First-principles data

Formula & Symmetry & Method & Remark & net magnetic moment μ [μB per atom] \\
\hline
NaPd3 & Pm-3m & PBE & - & 0.00 \\
rhombohedral Li$_2$Hf$_2$CN$_2$ & #166 & r2SCAN & - & 0.00 \\
rhombohedral Ba$_2$SrMoO$_6$ & #148 & r2SCAN & - & 0.00 \\
double perovskite Cs$_2$CuSbBr$_6$ & - & HSEsol & - & 0.00 \\
HoAu4 & I4/m & PBE & 4f moments left out & 0.00 \\
trigonal Bi$_2$Sn$_5$Te$_6$Se$_2$ & #164 & r2SCAN+rVV10 & - & 0.00 \\
tetragonal NaBaInAs$_2$ & #119 & HSEsol & - & 0.00 \\
orthorhombic La$_2$Pd$_2$AgAl$_5$ & #72 & r2SCAN & - & 0.00 \\
triclinic CsFeGe$_2$O$_6$ & #1 & r2SCAN+U & - & 0.00 \\
rhombohedral Ti$_2$N & #166 & r2SCAN & - & 0.00 \\
monoclinic Li$_3$InCl$_6$ & #5 & r2SCAN & - & 0.00 \\
trigonal CdTe & #164 & r2SCAN+rVV10 & - & 0.00 \\
trigonal CsHgCl$_3$ & #154 & PBE & - & 0.00 \\
rhombohedral GdBN$_2$ & #166 & PBE & - & 0.00 \\
hexagonal LiTiB$_4$ & #191 & r2SCAN & - & 0.00 \\
monoclinic La$_2$MnVO$_6$ & #14 & PBE & - & 0.00 \\